Simulation summary

Al2TeS4 (C2/m), sheared by +1.5% between the [010] and [100] axes by rMS-RPBEl => hole mass (harmonic mean over directions) 1.039 m_e
palmierite-type V2Sr3O8, ε_biax = -1.5% in the (0001) plane by r2SCAN meta-GGA (remark: doubtful) => hole mass (harmonic mean over directions) 1.968 m_e
SnS, sheet by DFT-LDA => hole mass (harmonic mean over directions) 0.156 m_e
Al2BaO4 (P6322), uniaxial strain ∥ [0001]: +1.2% by r2SCAN meta-GGA (remark: doubtful) => hole mass (harmonic mean over directions) 2.148 m_e
C5BCl2MnO5 (Fdd2), at a pressure of 2 GPa by r2SCAN+rVV10 (remark: doubtful) => hole mass (harmonic mean over directions) 6.735 m_e
SnGe3Se3Te (Pm), +3.38% shear strain between [010] and [100] by DFT-LDA (remark: doubtful: the gap is so narrow that the bands may be inverted) => hole mass (harmonic mean over directions) 0.275 m_e
VNbAl2O8 (Pmma), +2.4% (001) biaxial strain, out-of-plane dimension fixed by r2SCAN meta-GGA => hole mass (harmonic mean over directions) 1.603 m_e
ZnSnSe2 (P3m1) by vdW-DF-cx => hole mass (harmonic mean over directions) 0.236 m_e
KCdCO3H (P-6m2) by r2SCAN meta-GGA (remark: doubtful) => hole mass (harmonic mean over directions) 4.050 m_e
KSbI4 (C2/m) by TASK => hole mass (harmonic mean over directions) 0.734 m_e
AlNaS2 (R-3m) by DFT (PBEsol) (remark: doubtful) => hole mass (harmonic mean over directions) 0.742 m_e
TaCd2N3 (C2/m), uniaxial strain ∥ [100]: +2.4% by r2SCAN meta-GGA (remark: doubtful) => hole mass (harmonic mean over directions) 0.694 m_e